DFT results

Compound  Symmetry  Theory  Remark  Highest-frequency Γ mode without LO–TO splitting [cm^-1]
ordered CoRuGe₀.₅Si₀.₅  No. 99  SevenNet-l3i5 (machine-learned potential)  without LO-TO splitting  500